| compound | space group | system | theory | remark | result |
|---|---|---|---|---|---|
| rhombohedral CeGaO₃ | R-3c, rhombohedral | - | r2SCAN meta-GGA | - | maximum local spin moment 0.972 Bohr magnetons; 50th-percentile optical transition energy 8.815 eV |
| cubic PtBiSe | P2₁3, cubic | point defect Pb_Bi, 1/8 substitution | r2SCAN+SOC | - | D(E) averaged from about 0.4 eV below to about 0.4 eV above EF 0.427 states/eV per atom |
| orthorhombic Sc₄As₃Te | Cmmm, orthorhombic | point defect Mo_Sc (next to 5 As and 1 Te), 1/16 substitution | GGA-PBEsol | - | D(E) averaged from about 0.4 eV below to about 0.4 eV above EF 0.348 states/eV per atom |
| MnCoSn₄ | - | thin (100)-oriented layer, thickness ~10 Å, Al replacing the outermost Sn atoms | r2SCAN meta-GGA | - | D(E) averaged from about 0.2 eV below to about 0.2 eV above EF 0.530 states/eV per atom; near-EF spin polarization -21.90 %; maximum local spin moment 4.216 Bohr magnetons |
| orthorhombic In₄GaP₄As | Imm2, orthorhombic | - | r2SCAN meta-GGA | - | V/N 25.1 Å³/atom |
| Sr2Ir2GaSi | P4mm | neutral Ar interstitial, 24-atom cell | GGA-PBEsol | - | D(E) averaged from about 0.4 eV below to about 0.4 eV above EF 0.467 states/eV per atom |
| tetragonal Ti₃CoZn₂ | P4/mmm, tetragonal | point defect Ni_Co, 1/4 substitution | GGA-PBEsol | - | D(E) averaged from about 0.4 eV below to about 0.4 eV above EF 0.961 states/eV per atom; total spin magnetic moment of the cell 0.003 Bohr magnetons |
| triclinic InGa₅Al₂Sb₈ | P1, triclinic | point defect v_Sb⁰ (site 2 of 8), supercell of 32 atoms | r2SCAN meta-GGA | - | average outward breathing displacement of the defect's nearest neighbours -0.277 angstrom; maximum change in position of a host atom 1.050 angstrom |
| tetragonal Ni₅SnSe₂ | I4/mmm, tetragonal | isolated sheet, 2 monolayers | r2SCAN meta-GGA | - | E_vac − EF 4.87 eV |
| orthorhombic Ca₂AuGa | Amm2, orthorhombic | - | r2SCAN+SOC | - | theoretical bandgap energy 0.00 eV |
| tetragonal Hf₄CuZn (101) surface | P4/mcc, tetragonal | 3.9 Å thick | r2SCAN meta-GGA | - | E_vac − EF 3.84 eV |
| tetragonal SrCuGaSi₂ (100) surface | I-4m2, tetragonal | 4.3 Å thick | r2SCAN meta-GGA | - | surface formation energy 0.90 J m⁻² |
| YRuRh2C | Cmmm | Co substituting for Rh, 1 in 12 | r2SCAN meta-GGA | - | energy of substitution 0.62 eV |
| cubic BaFeO3 | Pm-3m | K substituting for Ba, 1 in 8 | GGA-PBEsol | doubtful | energy of substitution 4.00 eV |
| monoclinic Nb₂CoSi₂ (010) surface | C2/m, monoclinic | 5.5 Å thick | HSE06 hybrid DFT | - | theoretical bandgap energy 0.00 eV |
| hexagonal LiBaP (11-20) surface | P-6m2, hexagonal | 17.5 Å thick | HISS | - | valence band maximum below the vacuum level 3.11 eV |